Computed values

* hexagonal Li3P (#194), -1% biaxial strain parallel to (0001): DFT (PBEsol) (remark: doubtful) mean distance to the nearest neighbour 2.443 Å, longest distance from P to its first shell of neighbours 2.704 Å
* cubic CdF2, with the lattice vectors of CaF2: DFT (PBEsol) mean distance to the nearest neighbour 2.350 Å, mean distance from the Cd site to its 8 nearest neighbours 2.350 Å
* ScAlN2 (P-4m2), -2.4% biaxial strain in the (001) plane, other dimensions held: DFT (PBEsol) mean distance to the nearest neighbour 1.933 Å, shortest distance from Sc to its first shell of neighbours 2.038 Å, longest distance from Sc to its first shell of neighbours 2.038 Å
* Ca2AsBr (#166), with the lattice vectors of Ca2AsI: DFT (PBEsol) mean distance to the nearest neighbour 3.015 Å, mean distance from the Br site to its 6 nearest neighbours 3.321 Å
* GaInAs2 (#160), with the lattice vectors of InGaP2: DFT (PBEsol) mean distance to the nearest neighbour 2.408 Å, mean distance from the As site to its 4 nearest neighbours 2.455 Å
* fcc Ca (#225), (001) biaxial strain, ε_∥ = -4.5%, ε_⊥ = 0: DFT (PBEsol) mean distance to the nearest neighbour 3.684 Å, shortest distance from Ca to its first shell of neighbours 3.684 Å, longest distance from Ca to its first shell of neighbours 3.771 Å
* α-quartz GeO2 (#154): DFT (PBEsol) (remark: doubtful) mean distance to the nearest neighbour 1.752 Å
* NiSi3P4 (#121), (001) biaxial strain, ε_∥ = +2%, ε_⊥ = 0: DFT (PBEsol) mean distance to the nearest neighbour 2.218 Å, shortest distance from P to its first shell of neighbours 2.167 Å, longest distance from P to its first shell of neighbours 2.312 Å